compound	case	method	remark	result
Ge(111) with a monolayer of F (one on each outermost Ge atom)	etch step (*Ge)3GeF + HF(g) → (*Ge)2GeF2 + *GeH (HF breaking the Ge-Ge back bond), in-plane cell area of 1.25 nm²	RPBE//r²SCAN+rVV10	r2SCAN+rVV10 missed its lab check on barriers	activation energy E_a with respect to the adsorbed reactant state 1.91 eV; E_a,rev 1.03 eV; overall barrier height (largest energy of any state relative to any preceding state) 2.04 eV
the gas-phase dissociation AlCl(NEt2)⁺ → AlCl⁺ + NEt2	-	ωB97M-V//ωB97X-D3(BJ)	not checked against measurements	energy change on dissociation at 0 K 4.63 eV
heavily doped InGaZnO4 (R3m) in which 1.4×10²¹ zirconium atoms per cm³ replace 11.1% of the zinc atoms	periodically doped crystal, Ga and Zn segregated by layer, neutral dopants, cell held at the pristine r2SCAN size and shape, no spin-orbit interaction	LAK on r²SCAN geometries	not checked against measurements	mean E − E_VBM of the Zr d level in the CB 4.99 eV; bottom of the Zr d level in the conduction band, measured from the valence band maximum 4.81 eV; top of the Zr d states in the conduction band, measured from the valence band maximum 5.14 eV; electron filling of the zirconium d level resonant with the conduction band 0.0 %; proportion of the zirconium d level in the conduction band residing on zirconium 63 %
the reaction BHCl* → BCl* + H* on Cu(111)	-	optB88-vdW//rev-vdW-DF2	not checked against measurements	ΔE of reaction with adsorbates at infinite separation -0.01 eV